Calculated properties

r²SCAN predicts that Rb2PaMoO6 (space group I4/mmm) has an electron effective mass in the ab plane of 1.9 mₑ and a m_e* along c of 1.1 mₑ.
r²SCAN gives CaCu2F11 (space group I4/mcm) an electron effective mass in the ab plane of 1.6 mₑ.
r²SCAN+U gives BaNd2NiO5 (space group Immm) a m_e* along c of 0.58 mₑ, an electron m* (∥ b) of 0.89 mₑ and an electron effective mass along the a axis of 2.2 mₑ.
r²SCAN+rVV10 predicts that C5H4O2S3 (space group P21/c) has an electron effective mass at 13° from the a axis of 1.8 mₑ and a m_e* at 13° from the ab-plane normal of 4.1 mₑ.
r²SCAN+U gives NaVF4 (space group P21/c) an electron m* (∥ b) of 5.2 mₑ.
r²SCAN+rVV10 predicts that IrBr3 (space group C2/m) has an effective mass of electrons at an angle of 7° to [101] of 0.76 mₑ, an electron m* (∥ b) of 2.2 mₑ and an effective mass of electrons at an angle of 7° to [10−1] of 2.6 mₑ.
r²SCAN+rVV10 gives TeOF2 (space group Pca2_1) a m_e* along c of 0.47 mₑ, an electron effective mass along the a axis of 0.54 mₑ and an electron m* (∥ b) of 3.6 mₑ.
r²SCAN gives CsRbK2Sb2O5 (space group Cm) an effective mass of conduction electrons along a direction inclined 14° to the reciprocal lattice vector a* of 0.86 mₑ, an electron m* (∥ b) of 1.5 mₑ and an effective mass of electrons at an angle of 14° to the crystallographic c axis of 4.3 mₑ.
r²SCAN+rVV10 gives Ca2SeI2 (space group R-3m) an electron effective mass in the ab plane of 0.53 mₑ and a m_e* along c of 19 mₑ.
r²SCAN predicts that HgCo(SeCN)4 (space group I-4) has an electron effective mass in the ab plane of 6.7 mₑ and a m_e* along c of 7.7 mₑ.
r²SCAN gives EuB2O4 (space group Pbcn) a m_e* along c of 0.39 mₑ, an electron m* (∥ b) of 0.57 mₑ and an electron effective mass along the a axis of 0.60 mₑ.
r²SCAN predicts that SrAgP (space group P6_3/mmc) has an electron effective mass in the ab plane of 0.39 mₑ and a m_e* along c of 1.6 mₑ.
r²SCAN+rVV10 predicts that ZnInSbF6 (space group P3) has an electron effective mass in the ab plane of 0.73 mₑ and a m_e* along c of 0.92 mₑ.
r²SCAN predicts that NaLu(SO4)2 (space group P21/m) has an electron m* (∥ b) of 0.98 mₑ, an electron effective mass along the a axis of 2.7 mₑ and an electron effective mass perpendicular to the ab plane of 9.2 mₑ.
r²SCAN+U+rVV10 predicts that ZrTiI6 (space group C2/m) has a m_e* along c of 0.46 mₑ, an electron m* (∥ b) of 9.3 mₑ and an electron effective mass along the a axis of 12 mₑ.
r²SCAN predicts that NaBiWO4(SeO4) (space group I-4) has an electron effective mass in the ab plane of 0.96 mₑ and a m_e* along c of 7.3 mₑ.
r²SCAN+U gives NaGeWO5 (space group C2/c) an effective mass of electrons at an angle of 3° to the crystallographic c axis of 0.98 mₑ, an electron m* (∥ b) of 5.2 mₑ and an effective mass of conduction electrons along a direction inclined 3° to the reciprocal lattice vector a* of 5.9 mₑ.
r²SCAN+rVV10 gives Rb3Ce3HfS8 (space group R-3m) an electron effective mass in the ab plane of 0.65 mₑ and a m_e* along c of 1.7 mₑ.
r²SCAN+U gives MnIn2GaO6 (space group P1) an electron effective mass at 2° from the a axis of 5.5 mₑ and an effective mass of electrons at an angle of 12° to the crystallographic c axis of 25 mₑ.
r²SCAN predicts that Zr3N4 (space group Pnma) has an electron m* (∥ b) of 0.72 mₑ, a m_e* along c of 2.3 mₑ and an electron effective mass along the a axis of 9.3 mₑ.
r²SCAN predicts that Ca3Be6(B3O10)(BO3)2F (space group P6_3/m) has an electron effective mass in the ab plane of 5.0 mₑ and a m_e* along c of 2.5 mₑ.
r²SCAN gives ZnSnF4 (space group P-1) an effective mass of electrons at an angle of 15° to the crystallographic c axis of 0.47 mₑ, an effective mass of electrons at an angle of 28° to [1−10] of 0.84 mₑ and an effective electron mass at 22° to the b* axis of 0.95 mₑ.
r²SCAN predicts that BaB2O4 (space group Pbcn) has a m_e* along c of 0.42 mₑ, an electron m* (∥ b) of 0.61 mₑ and an electron effective mass along the a axis of 0.65 mₑ.
r²SCAN predicts that KFeP2S7 (space group C2) has an electron effective mass at 2° from the a axis of 2.1 mₑ and an electron m* (∥ b) of 16 mₑ.
r²SCAN+rVV10 predicts that AgTaCl6 (space group R-3) has an electron effective mass in the ab plane of 1.6 mₑ and a m_e* along c of 3.5 mₑ.
r²SCAN gives CuNiSbSe3 (space group P212121) an electron m* (∥ b) of 0.43 mₑ, an electron effective mass along the a axis of 0.44 mₑ and a m_e* along c of 0.75 mₑ.
r²SCAN+rVV10 gives CeYO2I2 (space group P4mm) an electron effective mass in the ab plane of 1.8 mₑ.
r²SCAN+U+rVV10 gives FrTlMnCl4 (space group P2_1/m) an electron effective mass along the a axis of 0.59 mₑ, an electron m* (∥ b) of 0.62 mₑ and an electron effective mass perpendicular to the ab plane of 30 mₑ.
r²SCAN+rVV10 predicts that CsThS2F (space group P2_1/m) has an electron m* (∥ b) of 0.75 mₑ and a m_e* along c of 1.1 mₑ.
r²SCAN predicts that YZnPO (space group P4/nmm) has an electron effective mass in the ab plane of 0.24 mₑ and a m_e* along c of 1.1 mₑ.
r²SCAN gives Ba5Ru2O9(O2) (space group C2/c) an electron m* (∥ b) of 2.7 mₑ and an electron effective mass along the a axis of 7.7 mₑ.
r²SCAN predicts that La4Cu2ZnMoO12 (space group C2/m) has an electron m* (∥ b) of 41 mₑ and an effective mass of electrons at an angle of 5° to [101] of 42 mₑ.